Simulation summary

We ran r2SCAN on Fe14CoGe [Cmmm] and found that its average partial charge on iron by Bader partitioning is 0.05 e, its average partial charge on cobalt by Bader partitioning is -0.19 e and its average partial charge on germanium by Bader partitioning is -0.46 e. We ran r2SCAN+rVV10 on SrCaN [P21/m] and found that its maximum ρλ over the transport axes is 290 ×10⁻¹⁶ Ω m². We ran HSE06 on ordered Cd0.5Zn0.5O [Pc] and found that its calculated smallest valence-to-conduction band separation at the same k-point is 1.39 eV and its calculated band-gap energy (incl. SOC) is 1.38 eV. We ran r2SCAN on K2Ca3F8 [C2/m] and found that its ΔE_hull is 69 meV atom⁻¹, its cohesive energy (E_coh) is 4.92 eV/atom and its mass density is 2.39 g/cm^3.